1. GaAl3N4 (Pm), V_Ga defect: HSE06 transition level above valence band (+3/0) 1.00 eV, transition level below conduction band (+3/0) 3.93 eV, transition level above valence band (0/-1) 2.00 eV, transition level below conduction band (0/-1) 2.93 eV, transition level above valence band (-1/-2) 2.38 eV, transition level below conduction band (-1/-2) 2.55 eV
2. WOBr4 (I4), S_Br defect: HSE06 (remark: further charges may be stable) transition level above valence band (+3/+1) 0.19 eV, transition level below conduction band (+3/+1) 1.61 eV, transition level above valence band (+1/-1) 1.23 eV, transition level below conduction band (+1/-1) 0.57 eV
3. MgIn2SnAs4 (I-42m), Al_Sn defect: r²SCAN+rVV10 with HSE06 band edges transition level above valence band (0/-1) 0.03 eV, transition level below conduction band (0/-1) 0.89 eV
4. Al5As3S3 (Pmm2), interstitial S: HSE06 (remark: further charges may be stable) transition level above valence band (0/-2) 1.92 eV, transition level below conduction band (0/-2) 0.38 eV